{"formula": "ordered Hg0.4Cd0.6Te", "sg": "R3m", "case": "+2% equibiaxial strain in (11-20), other strain components zero", "xc": "PET-OMAD-S (machine-learned potential)", "strain energy per atom [meV atom⁻¹]": 7.436, "direction-averaged in-plane stress σip (positive for tension) [GPa]": 1.669}
{"formula": "FeSeO", "sg": "P21/c", "case": "-1.2% biaxial strain in the (100) plane", "xc": "DFT (PBEsol)", "strain energy per atom [meV atom⁻¹]": 4.490, "direction-averaged in-plane stress σip (positive for tension) [GPa]": -5.131}
{"formula": "Pb3GeO8", "sg": "P2", "case": "under biaxial strain of -4.5% in the (001) plane", "xc": "r2SCAN meta-GGA", "remark": "doubtful", "strain energy per atom [meV atom⁻¹]": 41.63}
{"formula": "ordered SrZn2Ge0.5Si1.5", "sg": "P-4m2", "case": "+2% equibiaxial strain in (001), other strain components zero", "xc": "PET-MAD-S 1.6 (machine-learned potential)", "strain energy per atom [meV atom⁻¹]": 6.746, "direction-averaged in-plane stress σip (positive for tension) [GPa]": 2.690}
{"formula": "Cr3WTi2C6", "sg": "C2/m", "case": "-4.5% strain applied along the [010] axis", "xc": "PET-OMat-S (machine-learned potential)", "strain energy per atom [meV atom⁻¹]": 24.52, "uniaxial stress (+ tensile, − compressive) [GPa]": -18.70}
{"formula": "chalcopyrite CuAlTe2", "case": "-0.8% strain applied along the [100] axis", "xc": "r2SCAN meta-GGA", "strain energy per atom [meV atom⁻¹]": 0.277, "uniaxial stress (+ tensile, − compressive) [GPa]": -0.233}
{"formula": "MgLa2GeO6", "sg": "R-3", "case": "-1% biaxial strain in the (0001) plane", "xc": "DFT (PBEsol)", "strain energy per atom [meV atom⁻¹]": 2.732, "direction-averaged in-plane stress σip (positive for tension) [GPa]": -3.499}
{"formula": "B1 AlN", "case": "-1% strain applied along the [110] axis", "xc": "MEAM (force field)", "strain energy per atom [meV atom⁻¹]": 1.465, "uniaxial stress (+ tensile, − compressive) [GPa]": -5.532}